DFT results

WNi₇ (P6̄m2), +1.5% uniaxial strain along [1-100] by PET-OMat-S (machine-learned potential) => average volume per atom 11 Å3/atom